First-principles data

Q: What does r2SCAN give for YIrAgAl₅ in #12 (-1% uniaxial deformation along [010])?
A: The longest distance from Ag to its first shell of neighbours is 2.756 Å and the mean transverse strain is 0.316 %.

Task: estimate the HSE06 result for CsRbAg₆Te₄ in #12 (-1.6% uniaxial deformation along [001]).
Answer: longest distance from Ag to its first shell of neighbours 3.094 Å and mean transverse strain 0.687 %

Task: estimate the r2SCAN result for AgInSn in #12 (+2% uniaxial deformation along [001]).
Answer: longest distance from Ag to its first shell of neighbours 2.951 Å

Q: What does r2SCAN give for LiAgAl₂Sn₂Se₈ in #44 (+0.5% uniaxial deformation along [001])?
A: The longest distance from Ag to its first shell of neighbours is 2.614 Å and the mean transverse strain is -0.191 %.

Task: estimate the r2SCAN result for Ag₉Cu₃Sn₄ in #6 (under biaxial strain of -4.5% in the (010) plane).
Answer: longest distance from Ag to its first shell of neighbours 3.030 Å and strain normal to the (010) plane 5.767 %

Task: estimate the r2SCAN result for PtPd₄Ag₃Au in #44.
Answer: longest distance from Ag to its first shell of neighbours 2.906 Å

Q: What does HSE06 give for Li₂AgAsSeS₃ in #8 (under biaxial strain of +1.2% in the (100) plane)?
A: The longest distance from Ag to its first shell of neighbours is 2.685 Å and the strain normal to the (100) plane is -0.831 %.

Task: estimate the r2SCAN+D3(BJ) result for argentic fluoride in #64 (under biaxial strain of +1.5% in the (010) plane).
Answer: longest distance from Ag to its first shell of neighbours 2.088 Å and strain normal to the (010) plane -1.214 %

Q: What does PBEsol give for Au8AgSn2 in C2/m (-1.5% uniaxial strain along [100])?
A: The longest distance from Ag to its first shell of neighbours is 2.929 Å and the mean transverse strain is 0.605 %.

Task: estimate the r2SCAN result for Ag₂CuF₄ in #64 (under biaxial strain of -0.5% in the (001) plane).
Answer: longest distance from Ag to its first shell of neighbours 2.516 Å and strain normal to the (001) plane 0.960 %

Q: What does HSE06 give for silver tetrathioarsenate in #31 (under biaxial strain of -1% in the (100) plane)?
A: The longest distance from Ag to its first shell of neighbours is 2.619 Å and the strain normal to the (100) plane is 1.173 %.

Task: estimate the r2SCAN result for YAgSe2 in C2/m (+3% biaxial strain in the (100) plane).
Answer: longest distance from Ag to its first shell of neighbours 2.982 Å and strain normal to the (100) plane -2.304 %